Calculated properties

hexagonal CaZnSn(101̄0) surface [P6₃/mmc, no. 194], top layer Zn (out of ZnSn), then Sn (out of ZnSn) and 2 Ca
functional: r²SCAN
E_vac − E_F: 3.39 eV

trigonal SrMg₂Sb₂ [P3̄m1, no. 164], antimony interstitial (Sbᵢ)
functional: r2SCAN+rVV10 with HSE06 band edges
remark: further charges may be stable
zero-phonon line for hole capture in charge state 0: 0.87 eV
reorganization energy for hole capture by the q = 0 defect: 0.37 eV
mean phonon energy ħω for hole capture at q = 0: 20 meV
lower bound on the HR factor for hole capture at charge 0: 19.0
classical hole capture barrier (q = 0): 0.17 eV
PL band maximum ħω_max for radiative capture of a VBM hole in charge state 0: 0.50 eV

orthorhombic DyMn₂O₅(010) surface [Pbam, no. 55], top layer Mn, then O, from the bulk band edges
functional: r2SCAN+U
remark: 4f levels left out
electron affinity: 3.98 eV

BaPd(SO4)2 [C2/m], La on Ba's site
functional: HSE06
charge-state transition level (+1/0) referenced to the VBM: 1.99 eV
donor ionization energy (+1/0): 1.33 eV

tetragonal In₂MoO₆(101) surface [P4₂/mnm, no. 136], top layer InO, then O, from the bulk band edges
functional: r²SCAN
electron affinity: 6.11 eV

In₆W₀.₇₅Te₀.₂₅O₁₂ [R3̄, no. 148], random solid solution
functional: r²SCAN
average W–O nearest-neighbor distance: 1.93 Å
average Te–O nearest-neighbor distance: 1.94 Å

double perovskite Ba₂TmNbO₆, potassium-for-barium substitution (KBa)
functional: r2SCAN with HSE06 band edges
unpaired electron number in the q = +1 state: 0.00
unpaired electron number in the q = 0 state: 1
unpaired electron number in the q = -1 state: 0.00

orthorhombic Sr₃Pt₂In₂ [Pbcm, no. 57]
functional: r²SCAN
density of states at the Fermi level with spin-orbit coupling: 0.41 per eV per atom

monoclinic SrGa₂As₂(210) surface [P2/m, no. 10], top layer Ga, then 2 Ga
functional: r²SCAN
E_surf: 0.48 J/m^2

orthorhombic CoPd [Cmcm, no. 63], gold dissolved at low concentration
functional: r²SCAN
remark: it replaces Pd
dissolution enthalpy under solute-saturated conditions: 0.50 eV
volume change of the host lattice: 2.9 Å³ per solute atom

CaGa2S4 [Fddd], F on S's site, site 32h at 0.0 0.34 0.5
functional: r2SCAN with HSE06 band edges
zero-phonon line for hole capture in charge state -1: 2.23 eV
reorganization energy for hole capture by the q = -1 defect: 1.67 eV

rhombohedral CaMgSe₂ [R3̄m, no. 166], missing selenium atom (VSe)
functional: r2SCAN with HSE06 band edges
remark: further charges may be stable
unpaired electron number in the q = +2 state: 0.00
unpaired electron number in the q = +1 state: 1
unpaired electron number in the q = 0 state: 0.00

Y2Hf2O5Se2 [I4/mmm], Y vacancy
functional: r2SCAN with HSE06 band edges
unpaired electron number in the q = -2 state: 1
unpaired electron number in the q = -3 state: 0.00

monoclinic Bi₂In₄S₉(001) surface [P2₁/m, no. 11], top layer Bi, then S (out of InS₂), S, InS (out of InS₂) and In
functional: r2SCAN+rVV10
E_surf: 0.59 J/m^2

monoclinic ordered Ga₀.₁₂₅Al₀.₈₇₅N [Cm, no. 8], missing gallium atom (VGa)
functional: HSE06
spectral width of the emission at T = 300 K (e⁻ capture, initial q = -2): 0.58 eV

rhombohedral bismuth iodide, selenium-for-iodine substitution (SeI)
functional: r2SCAN+rVV10 with HSE06 band edges
acceptor ionization energy (0/−1): 1.02 eV
charge-state transition level (0/−1) under the CBM: 2.06 eV

monoclinic Sr₂Hf₃O₈ [C2/m, no. 12], lanthanum-for-strontium substitution (LaSr)
functional: r2SCAN with HSE06 band edges
remark: further charges may be stable
zero-phonon line for hole capture in charge state 0: 5.29 eV
reorganization energy for hole capture by the q = 0 defect: 0.95 eV
mean phonon energy ħω for hole capture at q = 0: 62 meV
lower bound on the HR factor for hole capture at charge 0: 15.4
classical hole capture barrier (q = 0): 4.94 eV
PL band maximum ħω_max for radiative capture of a VBM hole in charge state 0: 4.34 eV

tetragonal Sc₂Rh₅ZnB₂ [P4/mbm, no. 127], aluminum dissolved at low concentration
functional: r²SCAN
remark: it replaces Zn
dissolution enthalpy under solute-saturated conditions: -0.03 eV
volume change of the host lattice: -0.1 Å³ per solute atom

rhombohedral silicon oxide phosphate [R3̄, no. 148], copper at an interstitial site (Cuᵢ)
functional: r2SCAN with HSE06 band edges
charge-state transition level (+2/+1) referenced to the VBM: 0.90 eV
charge-state transition level (+2/+1) under the CBM: 6.95 eV
charge-state transition level (+1/−1) referenced to the VBM: 5.22 eV
charge-state transition level (+1/−1) under the CBM: 2.62 eV

orthorhombic MgScGaO₄ [Imma, no. 74], magnesium on the scandium site (MgSc)
functional: r2SCAN with HSE06 band edges
remark: further charges may be stable
unpaired electron number in the q = 0 state: 1
unpaired electron number in the q = -1 state: 0.00

HfO2 [Pca21], N on O's site next to Y on Hf's site
functional: HSE06
total spin moment for q = +2: 0 Bohr magnetons
total spin moment for q = +1: 1 Bohr magnetons
total spin moment for q = 0: 0 Bohr magnetons
total spin moment for q = -2: 0 Bohr magnetons

orthorhombic Ca₃In₂As₄ [Pnnm, no. 58], oxygen-for-arsenic substitution (OAs), 4g site at (0.26, 0.57, 0), under growth conditions most favorable to the defect
functional: r2SCAN+rVV10 with HSE06 band edges
formation energy ΔE_f with the Fermi level at the center of the bandgap: 2.22 eV

orthorhombic caesium lithium sulphate [Pnma, no. 62], zinc-for-lithium substitution (ZnLi), at the chemical potential limit most favorable to the defect
functional: r2SCAN with HSE06 band edges
remark: The perfect crystal gains by a distortion that a defect or a carrier set off in another calculation, so it is probably unstable at 0 K, and these numbers are for the undistorted form
formation energy ΔE_f with the Fermi level at the center of the bandgap: 1.03 eV

monoclinic lanthanum(III) tungstate(111̄) surface [C2/c, no. 15], top layer a half-occupied layer of O, then O, O, WO, a half-occupied layer of O and La
functional: r²SCAN
filled surface-state level above E_v: 0.34 eV
azimuthally averaged tensile surface stress: 0.2 N/m

monoclinic Zr₄CuSi₄(010) surface [C2/m, no. 12], top layer Zr₄CuSi₄, then Zr₄CuSi₄
functional: r²SCAN
displacement of surface zirconium atoms away from the middle of the slab: -0.11 Å
displacement of surface copper atoms away from the middle of the slab: -0.07 Å
displacement of surface silicon atoms away from the middle of the slab: 0.03 Å

monoclinic Na₄Pt₃TiO₈ [C2/m, no. 12], missing sodium atom (VNa), Wyckoff position 4f (0.25, 0.25, 0.5)
functional: r2SCAN with HSE06 band edges
remark: further charges may be stable
acceptor ionization energy (0/−1): 0.55 eV
charge-state transition level (0/−1) under the CBM: 1.61 eV

orthorhombic Sr₂YGaTe₅(100) surface [Cmc2₁, no. 36], top layer Sr₂YGaTe₅, then Sr₂YGaTe₅
functional: r2SCAN+rVV10
theoretical band gap energy at the crystal face: 0.71 eV

ScCl3 [R-3]
functional: HSE06
theoretical band gap of the monolayer: 5.41 eV

C8H14N2O9Sr [C2/c], (100) surface, ending in half a plane of SrO over H, from the bulk band edges
functional: r2SCAN+rVV10
ionisation energy: 5.21 eV

trigonal Ra₂SrSe₃ [P3̄m1, no. 164], selenium interstitial (Seᵢ)
functional: HSE06
charge-state transition level (+2/0) referenced to the VBM: 0.56 eV
charge-state transition level (+2/0) under the CBM: 2.40 eV
charge-state transition level (0/−2) referenced to the VBM: 2.64 eV
charge-state transition level (0/−2) under the CBM: 0.32 eV

beta-gallia [C2/m, no. 12], hydrogen–magnesium complex (Hᵢ–Mg_Ga)
functional: r²SCAN
E_b ((Mg_Ga-Hᵢ)⁺¹ formed from Mg_Ga⁰ + Hᵢ⁺¹, energy released on pairing): 0.33 eV
E_b ((Mg_Ga-Hᵢ)⁰ formed from Mg_Ga⁻¹ + Hᵢ⁺¹, energy released on pairing): 0.65 eV

BaTe2F10 [C2/c], (100) surface, ending in F over F and Te
functional: r2SCAN+rVV10
displacement of surface fluorine atoms away from the middle of the slab: 0.01 Å